We ran DFT-PBEsol on orthorhombic ZnAlGaSe₄ (Imma) and found that its volume is 21.3 Å³/atom. We ran PET-OMat-S+D3(BJ) (machine-learned potential) on iron on the silicon site (Fe_Si) in CdI2-type silicon disulfide (P-3m1) (1 in 9) and found that its substitution energy is 0.84 eV. We ran DFT-r2SCAN on a neutral Cu-on-Ga antisite in Mg4CuGa (C2/c) (24-atom cell) and found that its density of states within about 0.4 eV of the Fermi level is 0.352 states/eV per atom. We ran DFT-r2SCAN on trigonal Ba₃FeNb₂O₉ (P-3m1) and found that its net magnetic moment is 0.27 μB/atom. We ran HSEsol+SOC on the (100) surface of YTaGe (P4/nmm) (8.0 Å film) (remark: doubtful: it includes the strain energy of another functional's geometry) and found that its surface energy is 2.01 J/m2. When tetragonal MnPdP (P4/nmm) is calculated with TM, the density of states within about 0.4 eV of the Fermi level is 0.454 states/eV per atom, the spin polarisation near the Fermi level is -45.40 % and the largest spin moment on one atom is 2.000 μB. When a neutral barium vacancy (V_Ba) in monoclinic BaPtP₂ (P2/m) (32-atom cell) is calculated with DFT-r2SCAN, the density of states within about 0.4 eV of the Fermi level is 0.266 states/eV per atom. We ran DFT-r2SCAN on Ir3RhP8 (P1) and found that its mean electron effective mass is 0.93 m_e. When Hf3ZrCo4Zn4 (Cm) is calculated with DFT-r2SCAN, the formation energy is -0.33 eV/atom. We ran DFT-HSE06 on a (10-10) slab of hexagonal Ti₃Ni₃GeSi₂ (P-62m) (15.8 Å film) and found that its work function is 3.52 eV. We ran optB88-vdW on tetragonal Ca₃LaSn₁₂ (P4/mmm) and found that its density of states within about 0.4 eV of the Fermi level is 0.465 states/eV per atom. We ran TM on a neutral yttrium vacancy (V_Y) in rhombohedral YPt₄GaAl₂ (R-3m) (32-atom cell) and found that its density of states within about 0.4 eV of the Fermi level is 0.343 states/eV per atom. When Au substituting for Ni in HfNiSi2 (P4/nmm) (1 in 8) is calculated with DFT-PBEsol, the substitution energy is 1.50 eV. When a neutral B vacancy (site 2 of 3) in ScAl2B3N6 (Cm) (36-atom cell) is calculated with HSE12, the theoretical gap between filled and empty levels is 2.679 eV, the net spin moment of the cell is 1 μB and the largest spin moment on one atom is 0.439 μB. We ran DFT-PBEsol on the (100) surface of marcasite-type NiSe2 (Pnnm) (12.1 Å film) and found that its density of states within about 0.2 eV of the Fermi level is 0.671 states/eV per atom. We ran MACE-MPA-0 (machine-learned potential) on a neutral Ba interstitial in Ba2ScRuO6 (Fm-3m) (30-atom cell, from the pure elements) (remark: not the ground state) and found that its formation energy is 7.40 eV. We ran r2SCAN0 on monoclinic Cd₅HgSe₅Te (Cm) and found that its theoretical widest gap near the Fermi level is 2.002 eV and its theoretical gap between filled and empty levels is 2.002 eV. When Au substituting for Mn in Heusler MnCo2Si (Fm-3m) (1 in 8) is calculated with DFT-r2SCAN, the lattice constant a is 5.633 Å, the mean distance from the doped site to its 8 nearest neighbours is 2.463 Å and the change in volume per atom is 2.672 %. When the (10-10) surface of Cs3F2Cl (P-3m1) (11.4 Å film) is calculated with optB88-vdW, the ionization energy is 5.45 eV. We ran DFT-r2SCAN on monoclinic La₂CoAg (P2₁/m) and found that its density of states within about 0.2 eV of the Fermi level is 0.685 states/eV per atom. We ran DFT-HSE06 on chlorine on the bromine site (Cl_Br) in trigonal CsScMnBr₆ (P312) (5.56% Cl) and found that its theoretical widest gap near the Fermi level is 4.083 eV, its theoretical gap between filled and empty levels is 4.083 eV, its net spin moment of the cell is 15 μB and its largest spin moment on one atom is 4.668 μB. When hexagonal YPt₂Ni₃ (P6/mmm) is calculated with DFT-r2SCAN (remark: doubtful), the spin polarisation near the Fermi level is -41.69 % and the largest spin moment on one atom is 0.635 μB. We ran DFT-r2SCAN on hexagonal Ti₃SiGe₂ (P6₃/mmc) and found that its lattice constant a is 3.572 Å and its lattice constant c is 18.68 Å. We ran DFT-PBEsol on orthorhombic V₂ZnHg₃Ga₂ (Fmmm) and found that its bulk modulus is 122 GPa. We ran DFT-HSE06 on tetragonal Sr₂AgSbO₆ (I4/m) and found that its formation energy is -1.68 eV/atom. When KGeF3 (P21/m) is calculated with SOGGA, the theoretical band gap is 4.05 eV. When a neutral cerium vacancy (V_Ce) in tetragonal CeNi₂P₂ (I4/mmm) (25-atom cell) is calculated with DFT-PBEsol (remark: doubtful: the average over energy may be far from the value at the Fermi level itself, and can even change the other way), the density of states within about 0.4 eV of the Fermi level is 1.289 states/eV per atom. We ran GAM on cubic MgLaCuGa (F-43m) and found that its density of states within about 0.4 eV of the Fermi level is 0.495 states/eV per atom. We ran HSE12s on a (100) slab of tetragonal NiNbGe₂ (P4/nmm) (11.0 Å film) and found that its net magnetic moment is 0.29 μB/atom. We ran optPBE-vdW on the (11-20) surface of TaVCrC2 (R3m) (8.9 Å film) and found that its work function is 4.18 eV. When a 2D sheet of orthorhombic WSSe (Pmma) (4 layers) is calculated with r2SCAN+D3(BJ), the cleavage energy is 0.49 J/m2. When a neutral I vacancy in a sheet of YInI6 (32-atom cell, from the pure elements) is calculated with WC (remark: doubtful: it includes the strain energy of another functional's geometry), the formation energy is 2.05 eV.